- Y₄PdAu₂Zn (space group #166): PBEsol+DMFT max. long-lived d moment (PM state) 0.007 μ_B, largest instantaneous d-shell moment m_inst 0.729 μ_B, quasiparticle mass renormalisation 1.001
- W₃Nb (space group #63): PBEsol+DMFT max. long-lived d moment (PM state) 0.071 μ_B, largest instantaneous d-shell moment m_inst 1.696 μ_B, quasiparticle mass renormalisation 1.017
- WNi₂Si₂ (space group #139): PBEsol+DMFT max. long-lived d moment (PM state) 0.010 μ_B, largest instantaneous d-shell moment m_inst 0.930 μ_B, quasiparticle mass renormalisation 1.057
- Ti₄Nb₄W₄CoCu₃ (space group #215): PBEsol+DMFT max. long-lived d moment (PM state) 0.642 μ_B, largest instantaneous d-shell moment m_inst 1.744 μ_B, quasiparticle mass renormalisation 1.231
- Sr₃VN₃ (space group #63): PBEsol+DMFT max. long-lived d moment (PM state) 0.000 μ_B, largest instantaneous d-shell moment m_inst 1.530 μ_B
- PdZrF₆ (space group #148), under 4.5 GPa pressure: PBEsol+DMFT max. long-lived d moment (PM state) 1.839 μ_B, largest instantaneous d-shell moment m_inst 1.880 μ_B
- Ta8V3CrIr4 (space group Pm-3m): PBEsol+DMFT max. long-lived d moment (PM state) 0.118 μ_B, largest instantaneous d-shell moment m_inst 1.756 μ_B, quasiparticle mass renormalisation 1.058
- Sc2CoGaGe (space group C2/m), on the lattice of Sc2CoSiGe: PBEsol+DMFT max. long-lived d moment (PM state) 0.149 μ_B, largest instantaneous d-shell moment m_inst 1.421 μ_B, quasiparticle mass renormalisation 1.140
- MnRu3Al2 (space group P4/mmm), on the lattice of MnCo3Al2: PBEsol+DMFT max. long-lived d moment (PM state) 1.776 μ_B, largest instantaneous d-shell moment m_inst 2.505 μ_B
- BaMn₂Al₂ (space group #139): PBEsol+DMFT max. long-lived d moment (PM state) 3.366 μ_B, largest instantaneous d-shell moment m_inst 3.541 μ_B
- NiPdCu4Zn6 (space group I4/mmm): PBEsol+DMFT max. long-lived d moment (PM state) 0.080 μ_B, largest instantaneous d-shell moment m_inst 0.875 μ_B, quasiparticle mass renormalisation 1.090
- MnFeCoNi (space group #160), under biaxial strain of +3% in the (0001) plane: PBEsol+DMFT max. long-lived d moment (PM state) 1.771 μ_B, largest instantaneous d-shell moment m_inst 2.631 μ_B, quasiparticle mass renormalisation 3.083